| Compound | Symmetry | Theory | Result |
|---|---|---|---|
| rhombohedral Fe₃SnGe (iron tin germanide) | R3̄m | PET-OMat-S (machine-learned potential) | shear modulus (VRH average) 54.78 GPa; Young's modulus (Voigt–Reuss–Hill average) 140.3 GPa; C11 202.5 GPa; C12 99.85 GPa; C13 44.84 GPa; C33 184.3 GPa |
| orthorhombic TiNi₅ intermetallic | Cmmm | SevenNet-0 (machine-learned potential) | shear modulus (VRH average) 71.34 GPa; Young's modulus (Voigt–Reuss–Hill average) 192.1 GPa; Poisson's ratio (Voigt–Reuss–Hill average) 0.346; isotropic aggregate V_P 6.017 km/s; transverse wave speed c_T in a polycrystalline solid 2.917 km/s; Debye temperature from elastic constants 435.3 K |